Simulation summary

Compound	Space group	Case	Theory	Remark	Result
gas-phase reaction between Sn(CH₃)₄ and SiCl₂ yielding the insertion product Sn(SiCl₂CH₃)(CH₃)₃	-	-	transition-state theory with Eckart tunneling on ωB97M-V//ωB97X-D3(BJ)	this method missed its lab check on rates; may be far slower at low pressure	base-10 logarithm of the high-pressure-limit probability of reaction per collision at 100 °C -13.1; base-10 logarithm of the high-pressure-limit probability of reaction per collision at 200 °C -11.5; base-10 logarithm of the high-pressure-limit probability of reaction per collision at 300 °C -10.4; base-10 logarithm of the high-pressure-limit probability of reaction per collision at 400 °C -9.6
CH₃OH* dissociation into CH₃* and OH* on Rh(211) with 2.8 preadsorbed CH₂CHCH₂ per nm²	-	surface cell area 1.07 nm²	harmonic transition-state theory on rev-vdW-DF2	this method missed its lab check on clean surfaces' barriers	log10 k_fwd (s⁻¹) at 200 °C -4.4; log10 k_fwd (s⁻¹) at 300 °C -1.4; log10 k_fwd (s⁻¹) at 400 °C 0.8; base-10 logarithm of the per-site reverse rate constant in s⁻¹ at 300 °C and unit coverages -5.1; log10 of the unblocked reaction probability per gas-surface encounter at 300 °C (no blocking by the layer) -12.8
alpha-Al2O3	R-3c	Hf on Al's site next to interstitial H, net spin 0 μB at charge +2 and 1 μB at charge +1, in a metastable form at charge +1	HISS + one-dimensional multiphonon theory with HSE06 coupling	one charge is never the lowest (negative U); the pair isn't bound at some charges; such values missed their lab check badly, and real capture can be far faster	direct nonradiative multiphonon electron capture cross section at T = 300 K, initial charge state +2 2.7e-15 cm²
CH₃CH₂I* → C₂H₅* + I* over Mo(110) carrying 1.1 PhMe/nm²	-	surface cell area 1.75 nm²	r2SCAN+rVV10//rev-vdW-DF2	the same calculation in rev-vdW-DF2 missed its lab check on clean surfaces' barriers; further bonds break past the saddle	barrier height from the adsorbed reactant to the transition state 0.13 eV; reverse barrier height, E_b,rev, from products at infinite separation on the surface 2.49 eV
ditantalum silicide (Ta₂Si)	I4/mcm	unsupported (100) film with a thickness of 0.41 nm, made, conduction along [001] at 300 K, 4 layers of atoms, each face ending in silicon	PBEsol on rescaled r2SCAN geometries	not checked against measurements	ballistic conductance per unit width for a Fermi level shift of -0.2 eV 4.96 G₀/nm; ballistic conductance per unit width for a Fermi level shift of -0.1 eV 4.87 G₀/nm; ballistic conductance per unit width for a Fermi level shift of +0.1 eV 4.03 G₀/nm; ballistic conductance per unit width for a Fermi level shift of +0.2 eV 4.20 G₀/nm
aluminium nitride (AlN)	-	V_N–B_Al pair, charge 0, spin 1/2, about Cs symmetry, nucleus: Al with 3 N at 1.89 to 1.90 Å, 3.36 Å from the atom with the most spin	HSE06	-	quadrupole coupling constant C_Q(²⁷Al) 8.68 MHz; quadrupolar asymmetry parameter η_Q 0.11; integrated spin magnetization in the atom's Voronoi volume 0.054 electrons; s-orbital spin population in the atom's PAW sphere 0.004 electrons; integrated p spin density inside the atomic PAW sphere 0.008 electrons; d contribution to the site's PAW-sphere spin magnetisation 0.004 electrons
reaction HfCpCl* → Hf(Cp)* + Cl* on Hf/N-terminated HfN(100)	-	-	harmonic transition-state theory on rev-vdW-DF2	this method missed its lab check on barriers	log10 k_fwd (s⁻¹) at 200 °C 0.3; log10 k_fwd (s⁻¹) at 300 °C 2.5; log10 k_fwd (s⁻¹) at 400 °C 4.1; base-10 logarithm of the per-site reverse rate constant in s⁻¹ at 300 °C and unit coverages 8.7
magnesium monoxide (MgO)	-	N_O–Al_Mg pair, charge +1, spin 1/2, about C2v symmetry, nucleus: O with 6 Mg at 2.08 to 2.11 Å, 3.01 Å from the atom with the most spin, mean of 2 alike	HSE06	-	a_iso(¹⁷O) 1.46 MHz; anisotropic ¹⁷O hyperfine coupling constant b (A∥ = a + 2b) -0.12 MHz; ¹⁷O quadrupole coupling constant 0.37 MHz; quadrupolar asymmetry parameter η_Q 0.09; integrated spin magnetization in the atom's Voronoi volume -0.002 electrons; integrated p spin density inside the atomic PAW sphere -0.001 electrons
zinc-blende Si₀.₅Ge₀.₅	F4̄3m	P_Ge–Ga_Si pair, an ordered alloy, charge 0, C3v symmetry, local vibrational mode: the 3rd highest of 4, mostly of atoms other than the defect's P, 2-fold degenerate, in a phonon gap	RPBE at r2SCAN's lattice	its lab check passed, but had no case like this	ω_harm (64-site cell, 1 k-point) 269 cm^-1
gaseous TiO	-	name: titanium monoxide	PBE0-D3(BJ)//ωB97X-D3(BJ)	-	adiabatic electron affinity 1.04 eV
gallium mononitride (GaN)	-	Gaᵢ–Cd_Ga pair, charge +2, atom: Cd with 5 N at 2.05 to 2.43 Å and 5 Ga at 2.40 to 2.62 Å, part of the defect	r2SCAN ΔSCF	such values missed their lab check, which had only other elements	Cd 3d core-level shift with respect to Cd_Ga in the -1 charge state 2.82 eV; Cd 3d initial-state CLS vs. Cd_Ga (q = -1) 2.99 eV; final-state screening term in ΔE_B(Cd 3d) relative to Cd_Ga(q = -1) -0.17 eV
HfO₂(1̄11) (monoclinic, clean surface)	-	band of the antisymmetric Mo-Cl stretch of Cl bonded to Hf and Mo (mixed with the skeletal bend at Mo bonded to four Cl and two O; one mode per cell) at the reacting site after the step MoCl5 → MoCl4* + Cl*, cell area 1.3 nm²	r2SCAN+rVV10	not checked against measurements; the product may have lower forms; less sure, as it couples to atoms that were held	infrared intensity per cell for polarization perpendicular to the surface 0.3 km/mol
4H-SiC	P63mc	vanadium (V, which isn't a vacancy) on Si's site next to a vacancy of C, 4H polytype, charge -2, spin 1/2, on the hexagonal site of C and the quasi-cubic site of Si, about Cs symmetry, nucleus: V with 3 C at 2.12 to 2.26 Å and 3 Si at 2.49 to 2.59 Å, part of the defect and with the most spin	DD-PBE0 on HSE06 geometries	transition-metal guests' couplings missed their lab check; the orbital term is left out, and may be large	isotropic ⁵¹V hyperfine coupling constant -86.3 MHz; axial anisotropy (A_∥ − A_iso)/2 of the ⁵¹V hyperfine tensor -71.2 MHz
bixbyite diindium trioxide	Ia3̄	V_In–Sn_In pair, at In sites with 6 O neighbors (average 2.18 Å) and 6 O neighbors (average 2.19 Å), spin moment 2 μB in the +2 charge state and 1 μB in the +1 charge state	r2SCAN	one charge would lose its carrier to a band; this method missed its lab check	E(2+/+) - E_VBM -0.05 eV; E_CBM - E(2+/+) 1.72 eV
monoclinic zirconium(IV) oxide	-	Pt_Zr, charge +1, spin 1/2, about C1 symmetry, nucleus: O with 1 Pt at 1.93 Å and 2 Zr at 2.34 to 2.38 Å, with the most spin	HSE06	-	a_iso(¹⁷O) -49.4 MHz; anisotropic ¹⁷O hyperfine coupling constant b (A∥ = a + 2b) -97.1 MHz; ¹⁷O quadrupole coupling constant 9.87 MHz; quadrupolar asymmetry parameter η_Q 0.53; integrated spin magnetization in the atom's Voronoi volume 0.631 electrons; s-orbital spin population in the atom's PAW sphere 0.011 electrons
alpha-gallium sesquioxide	R3̄c	Cu_Ga, defect conc. 1E20/cm³, zero charge, 2 unpaired e⁻, directional avg.	r2SCAN + T-matrix and Boltzmann transport	this method missed its lab check; leaves out scattering by the defect's spin or reorientation	phononic thermal conductivity k_ph at 200 K 27.6 W/(m·K); phononic thermal conductivity k_ph at 400 K 11.6 W/(m·K); phononic thermal conductivity k_ph at 600 K 7.48 W/(m·K)